With hybrid DFT (HSE06), we obtain for a neutral missing Cu atom (VCu) in Al₄CuRu₃ (Pmmm, orthorhombic) (32-atom host supercell, chemical potentials taken from the elemental phases) (remark: doubtful: it includes the strain energy of another functional's geometry) a defect formation energy of 1.22 eV.
With HLE17, we obtain for Co incorporated on the Ru sublattice (CoRu) in AlIrRuZr (F-43m, cubic) (substitution level 1/8) a net spin moment of the cell of 1.05 μB and a largest spin moment on one atom of 1.463 μB.
With DFT (r2SCAN), we obtain for Hf incorporated on the Zr sublattice (HfZr) (next to 1 N and 3 O) in Zr₈N₂O₃ (C2/m, monoclinic) (substitution level 1/16) a lattice constant a of 10.50 Å, a lattice constant b of 6.486 Å, a lattice constant c of 5.656 Å, a mean distance from the doped site to its 4 nearest neighbours of 2.272 Å and a change in volume per atom of -0.224 %.
With DFT (r2SCAN), we obtain for Bi incorporated on the Si sublattice (BiSi) (site 1 of 7) in ordered Sn₀.₃Si₀.₇ (Imm2, orthorhombic) (substitution level 1/21) a lattice constant a of 4.127 Å, a lattice constant b of 4.131 Å, a lattice constant c of 29.00 Å, a mean distance from the doped site to its 4 nearest neighbours of 2.717 Å and a change in volume per atom of 2.648 %.
With DFT (PBEsol), we obtain for Zn₈Cd₂Se₇STe₂ (C2, monoclinic) an energy of formation of -0.58 eV per atom.
Calculations on a neutral Ga antisite on the Cu site (GaCu) in Ga₂CuInO₄ (C2/m, monoclinic) (32-atom host supercell, chemical potentials taken from the elemental phases) with DFT (PBEsol) yield a defect formation energy of -0.83 eV.
With DFT (r2SCAN), we obtain for ZnCd₂O₃ (Imm2, orthorhombic) a calculated widest gap near the Fermi level of 0.228 eV and a calculated gap between filled and empty levels of 0.228 eV.
With PET-OMat-S (machine-learned potential), we obtain for Ba2Mn2AlIn5 (I4/mmm) (remark: not the ground state) a volume of 26.3 Å³ per atom.
Calculations on a neutral Si vacancy in TiSi (Cmmm) (32-atom cell, Ti-rich) with PET-MAD-S 1.6 (machine-learned potential) yield a defect formation energy of 0.55 eV.
Calculations on P incorporated on the C sublattice (PC) (site 2 of 2) in Si₇C (Cm, monoclinic) (substitution level 1/4) with DFT (LDA) yield a density of states within about 0.4 eV of the Fermi level of 0.119 states/eV per atom.
Calculations on the (010) surface of AgGaTe2 (P21/c) (8.2 Å film) with hybrid DFT (HSE06) yield a surface energy of 0.19 J/m².
Calculations on SnSr₂Sb₂ (P4/mbm, tetragonal) with DFT (LDA) (remark: doubtful) yield a density of states within about 0.2 eV of the Fermi level of 0.572 states/eV per atom.
With DFT (r2SCAN), we obtain for a neutral Al-on-Ge antisite (site 2 of 2) in Fe2AlGe (Pm-3m) (32-atom cell, from the pure elements) a defect formation energy of -1.05 eV.
With BLYP, we obtain for neutral interstitial N (Nᵢ) in Zn₃Rh₂IrZr₃ (P31m, trigonal) (simulation box of 27 atoms) a density of states within about 0.4 eV of the Fermi level of 0.666 states/eV per atom.
With DFT (r2SCAN), we obtain for Se incorporated on the Te sublattice (SeTe) (10-fold site) in Tl₅Te₃ (I4/mcm, tetragonal) (substitution level 1/12) a lattice constant a of 9.067 Å, a lattice constant c of 12.68 Å, a mean distance from the doped site to its 10 nearest neighbours of 3.489 Å and a change in volume per atom of -1.153 %.
Calculations on the Au₂PdHf(001) surface (Pmmn, orthorhombic) (film 15.0 angstroms in thickness) with DFT (PBEsol) yield a calculated band gap of 0.00 eV.